At the HSE06 level, Ba at the Si position in amorphous Si₃N₄ (avg. over sites) (remark: this method missed its lab check in oxides; a learned potential made the glass; only 2 of 6 sites gave a value) shows a vertical level above valence band (charge -1 to 0) of 0.96 eV and a vertical level below conduction band (charge -1 to 0) of 3.37 eV. According to HSE06, Cu at the Al position in amorphous aluminum-hafnium-oxygen (25 at.% Al, 12.5 at.% Hf and 62.5 at.% O) (avg. over sites) (remark: this method missed its lab check; a learned potential made the glass; only 3 of 6 sites gave a value) has a vertical level above valence band (charge +1 to 0) of 3.06 eV and a vertical level below conduction band (charge +1 to 0) of 2.69 eV. At the HSE06 level, Cu at the Al position in amorphous aluminum-nitrogen (50 at.% Al and 50 at.% N) (avg. over sites) (remark: this method missed its lab check in oxides; a learned potential made the glass; only 3 of 6 sites gave a value) shows a vertical level above valence band (charge -1 to 0) of 0.48 eV and a vertical level below conduction band (charge -1 to 0) of 3.12 eV. At the HSE06 level, Cl in an interstitial position in amorphous lanthanum-hafnium-oxygen (18.2 at.% La, 18.2 at.% Hf and 63.6 at.% O) (avg. over sites) (remark: this method missed its lab check; a learned potential made the glass) shows a vertical level above valence band (charge 0 to -1) of 2.50 eV and a vertical level below conduction band (charge 0 to -1) of 2.80 eV. At the HSE06 level, Cu in an interstitial position in amorphous lanthanum-silicon-oxygen (18.2 at.% La, 18.2 at.% Si and 63.6 at.% O) (avg. over sites) (remark: this method missed its lab check; a learned potential made the glass; only 1 of 6 sites gave a value) shows a vertical level above valence band (charge +3 to +2) of 1.53 eV, a vertical level below conduction band (charge +3 to +2) of 4.37 eV, a vertical level above valence band (charge +2 to +3) of -1.03 eV and a vertical level below conduction band (charge +2 to +3) of 6.92 eV. According to HSE06, Pd on Ti's site in amorphous TiO2 (mean over sites) (remark: this method missed its lab check; a learned potential made the glass) has a vertical level above valence band (charge -1 to -2) of 3.52 eV, a vertical level below conduction band (charge -1 to -2) of 0.72 eV, a vertical level above valence band (charge -2 to -1) of 0.97 eV, a vertical level below conduction band (charge -2 to -1) of 3.27 eV, a vertical level above valence band (charge -3 to -2) of 1.88 eV and a vertical level below conduction band (charge -3 to -2) of 2.37 eV. According to HSE06, C at the N position in amorphous silicon-nitrogen-oxygen (40 at.% Si, 40 at.% N and 20 at.% O) (avg. over sites) (remark: this method missed its lab check in oxides; a learned potential made the glass; only 2 of 6 sites gave a value) has a vertical level above valence band (charge +1 to 0) of 3.58 eV, a vertical level below conduction band (charge +1 to 0) of 1.34 eV, a vertical level above valence band (charge 0 to +1) of 0.20 eV and a vertical level below conduction band (charge 0 to +1) of 4.46 eV.